{"compound": "InGaZnO4 in a low-density amorphous state at 4.75 g/cm³", "system": "O atom (bonded to 1 Ga and 2 Zn at 1.81 to 1.91 Å), defect-free quenched configuration #7", "method": "r²SCAN", "remark": "such values missed their lab check; a learned potential made the glass", "¹⁷O quadrupolar coupling constant C_Q [MHz]": 5.59, "quadrupole asymmetry parameter η": 0.27}
{"compound": "amorphous In-Ga-Zn oxide (In:Ga:Zn = 4:2:3)", "system": "O atom (bonded to 3 In and 1 Zn at 2.04 to 2.23 Å), defect-free, quenched sample 6", "method": "r2SCAN with semicore states", "remark": "such values missed their lab check; a learned potential made the glass", "¹⁷O quadrupolar coupling constant C_Q [MHz]": -1.25}
{"compound": "amorphous In-Ga-Zn-O (In:Ga:Zn = 3:2:1)", "system": "O atom (bonded to 3 In and 1 Ga at 1.87 to 2.27 Å), defect-free quenched configuration #1", "method": "LAK on r2SCAN geometries", "remark": "such values missed their lab check; a learned potential made the glass; the sign means little, as η is near 1", "¹⁷O quadrupolar coupling constant C_Q [MHz]": -3.17}
{"compound": "amorphous In-Ga-Zn-O (In:Ga:Zn = 3:1:1)", "system": "O atom (bonded to 2 In, 1 Ga and 1 Zn at 1.86 to 2.30 Å), defect-free quenched configuration #3", "method": "HSE06 on r2SCAN geometries", "remark": "such values missed their lab check; a learned potential made the glass", "¹⁷O quadrupolar coupling constant C_Q [MHz]": -2.54}